First-principles data

formula & symmetry & method & result \\
\hline
Y2GeTaN5 & Cmc21 & r2SCAN shifted to the HSE06 gap & static refractive index n(0) 2.81; high-frequency relative permittivity 7.89; RI at 589 nm 3.04; optical anisotropy Δn in the long-wavelength limit 0.256; Δn(589 nm) 0.246; direct optical absorption onset E_onset at 1 μm⁻¹ 1.71 eV \\
CsWF6 & C2/c & r2SCAN+U shifted to the HSE06 gap & static refractive index n(0) 1.54; high-frequency relative permittivity 2.38; RI at 589 nm 1.56; optical anisotropy Δn in the long-wavelength limit 0.018; Δn(589 nm) 0.021; direct optical absorption onset E_onset at 1 μm⁻¹ 6.06 eV \\
Cs3KMn2Cl8 & P-3m1 & r2SCAN+U+rVV10 shifted to the HSE06 gap & static refractive index n(0) 1.62; high-frequency relative permittivity 2.61; RI at 589 nm 1.64; optical anisotropy Δn in the long-wavelength limit 0.035; Δn(589 nm) 0.038; Abbe number 45 \\
Au1 Cu1 Se4 & P21/m & r2SCAN shifted to the HSE06 gap & static refractive index n(0) 3.83; high-frequency relative permittivity 14.7; RI at 589 nm 4.39; optical anisotropy Δn in the long-wavelength limit 0.563; Δn(589 nm) 1.581; direct optical absorption onset E_onset at 1 μm⁻¹ 1.24 eV \\
Mn2 Nb1 O12 V3 & C2/m & r2SCAN+U shifted to the HSE06 gap & static refractive index n(0) 2.37; high-frequency relative permittivity 5.62; RI at 589 nm 2.56; optical anisotropy Δn in the long-wavelength limit 0.253; Δn(589 nm) 0.336; direct optical absorption onset E_onset at 1 μm⁻¹ 2.38 eV \\
Al1 Ni1 O4 Sc1 & Imma & r2SCAN+U shifted to the HSE06 gap & static refractive index n(0) 1.90; high-frequency relative permittivity 3.62; RI at 589 nm 1.93; optical anisotropy Δn in the long-wavelength limit 0.026; Δn(589 nm) 0.028; Abbe number 43 \\
As3 Cl1 Mn5 O12 & P63/m & r2SCAN+U shifted to the HSE06 gap & static refractive index n(0) 1.86; high-frequency relative permittivity 3.44; RI at 589 nm 1.89; optical anisotropy Δn in the long-wavelength limit 0.019; Δn(589 nm) 0.019; Abbe number 38 \\
rhenium oxytetrafluoride & C2/c & r2SCAN+rVV10 shifted to the HSE06 gap & static refractive index n(0) 1.72; high-frequency relative permittivity 2.94; RI at 589 nm 1.74; optical anisotropy Δn in the long-wavelength limit 0.082; Δn(589 nm) 0.087; Abbe number 36 \\
Pt1 S1 Se1 & C2/m & r2SCAN+rVV10 shifted to the HSE06 gap & static refractive index n(0) 3.60; high-frequency relative permittivity 13.0; RI at 589 nm 4.89; optical anisotropy Δn in the long-wavelength limit 0.493; Δn(589 nm) 1.304; direct optical absorption onset E_onset at 1 μm⁻¹ 1.63 eV \\
Er3 Li3 S8 Sn1 & R-3m & r2SCAN shifted to the HSE06 gap & static refractive index n(0) 2.38; high-frequency relative permittivity 5.65; RI at 589 nm 2.51; optical anisotropy Δn in the long-wavelength limit 0.126; Δn(589 nm) 0.186; direct optical absorption onset E_onset at 1 μm⁻¹ 1.81 eV \\
Ra2NpO2(PO4)2 & C2/m & r2SCAN shifted to the HSE06 gap & static refractive index n(0) 1.71; high-frequency relative permittivity 2.93; RI at 589 nm 1.73; optical anisotropy Δn in the long-wavelength limit 0.066; Δn(589 nm) 0.059; Abbe number 43 \\
F7 Sr2 Ti1 & P21/c & r2SCAN+U shifted to the HSE06 gap & static refractive index n(0) 1.53; high-frequency relative permittivity 2.35; RI at 589 nm 1.54; optical anisotropy Δn in the long-wavelength limit 0.005; Δn(589 nm) 0.005; Abbe number 77 \\
C12H16N4O6S & P21 & r2SCAN+rVV10 shifted to the HSE06 gap & static refractive index n(0) 1.75; high-frequency relative permittivity 3.05; RI at 589 nm 1.79; optical anisotropy Δn in the long-wavelength limit 0.286; Δn(589 nm) 0.332; Abbe number 24 \\
Ag3 F8 Li3 Zn1 & R-3m & r2SCAN shifted to the HSE06 gap & static refractive index n(0) 1.63; high-frequency relative permittivity 2.66; RI at 589 nm 1.65; optical anisotropy Δn in the long-wavelength limit 0.011; Δn(589 nm) 0.010; Abbe number 43 \\
Au1 Cl6 Hg1 Tl2 & C2/m & r2SCAN+rVV10 shifted to the HSE06 gap & static refractive index n(0) 2.19; high-frequency relative permittivity 4.81; RI at 589 nm 1.96; optical anisotropy Δn in the long-wavelength limit 0.341; Δn(589 nm) 0.644; direct optical absorption onset E_onset at 1 μm⁻¹ 1.55 eV \\
Mn1 O5 Ti2 & C2/c & r2SCAN+U shifted to the HSE06 gap & static refractive index n(0) 2.32; high-frequency relative permittivity 5.36; RI at 589 nm 2.47; optical anisotropy Δn in the long-wavelength limit 0.097; Δn(589 nm) 0.131; direct optical absorption onset E_onset at 1 μm⁻¹ 2.76 eV \\